PET-OMat-S (machine-learned potential) run on monoclinic Cd3MgTe5Zn [Cm], Cl replacing Te (next to 1 Cd and 3 Mg), 1 in 15 finished: substitutional energy = -0.55 eV